A surface Hf atom (bonded to 6 O, and to Cl of the adsorbate; 1.8 Å below the adsorbate-free surface's top heavy atom) beside intact adsorbed SiMe2Cl2 on hydroxyl-covered monoclinic HfO₂(-111) with OH densities of 2.3 nm⁻² (terminal) and 2.3 nm⁻² (bridging) (adsorbate coverage of 0.76 per nm²) was studied in PBEsol ΔSCF on r²SCAN+rVV10 geometries (remark: its lab check passed, but had no case like this; partly dissociated, with a bond stretched by over 18%; at best metastable, as a reacted form is lower; less sure for a transition metal in a compound), where its Hf 4f7/2 CLS relative to the substrate component equals 0.07 eV.